Computed values

Crystal; Space group; Functional; Remark; Energy with respect to the hexagonal diamond structure [meV per atom]
β-tin germanium; I4_1/amd, no. 141; r²SCAN; doubtful: it includes the strain energy of another functional's geometry; 335.4